PBEsol gives amorphous-phase Ru<sub>72</sub>W<sub>18</sub>C<sub>10</sub> (melt-quenched) (remark: one sample is partly crystalline; a learned potential made the glass) a separation of the closest pair of C atoms of 2.43 Å, a shortest C–W nearest-neighbor distance of 2.01 Å, a shortest C–Ru nearest-neighbor distance of 1.95 Å, a separation of the closest pair of W atoms of 2.51 Å, a shortest W–Ru nearest-neighbor distance of 2.41 Å and a separation of the closest pair of Ru atoms of 2.41 Å.